1. gaseous GeH3(iPr), name: isopropylgermane: CCSD(T)//ωB97X-D3(BJ) (remark: not checked against measurements) vertical ionization energy 10.17 eV, adiabatic ionization energy 9.14 eV
2. gaseous n-Si4H10, name: tetrasilane: CCSD(T)//ωB97X-D3(BJ) vertical ionization energy 9.82 eV, adiabatic ionization energy 8.87 eV, adiabatic electron affinity 0.08 eV
3. gaseous WOCl4(OMe2), name: tetrachloro(dimethyl ether)oxotungsten: ωB97M-V//ωB97X-D3(BJ) (remark: not checked against measurements) vertical ionization energy 10.77 eV, adiabatic ionization energy 9.80 eV, vertical electron affinity 3.23 eV, adiabatic electron affinity 3.52 eV, anion vertical detachment energy 3.74 eV
4. gaseous Hf(NMe2)3, name: tris(dimethylamido)hafnium: PBE0-D3(BJ)//ωB97X-D3(BJ) (remark: not checked against measurements) vertical ionization energy 5.42 eV, adiabatic ionization energy 5.24 eV